| Compound | Symmetry | Theory | Theoretical band gap [eV] | observed |
|---|---|---|---|---|
| indium selenide iodide (InSeI) | R3m | an optimally tuned hybrid with spin-orbit coupling | 1.55 | - |
| NaCuTa2N4 | P-3m1 | HSE06 | 1.87 | - |
| lead diiodide (PbI2) | P-3m1 | r2SCAN+rVV10 | 2.60 | PbI2 (hexagonal, P-3m1): band gap 2.32 eV (298 K) |
| tantalum(II) oxide (TaO) | Pm-3m | r2SCAN | 0.00 | - |
| CaYO(BO3) | R32 | r2SCAN | 5.02 | - |
| NbNaOF4 | C2 | GW (G₀W₀@r2SCAN) | 7.53 | - |
| LiSiBO4 | I-4 | HSE06 | 8.57 | - |
| BiRb2SbTe4 | P2/m | HSE06 | 1.28 | - |